DFT results

Within optPBE-vdW, Sc2In2SeS5 (Cm) (remark: doubtful: it includes the strain energy of another functional's geometry) is found to have an enthalpy of formation of -1.3 eV per atom.
Within PET-OMat-S (machine-learned potential), Co5Cu2Al7 (Cmmm) (remark: without LO-TO splitting) is found to have an ω_max(Γ) of 361 cm-1.
Within optB88-vdW, BaSbTe2F (C2/m) is found to have a volume per atom of 33 A^3/atom.
Au3Cu (Pm-3m) was studied in EAM (force field), where its compression modulus equals 205 GPa.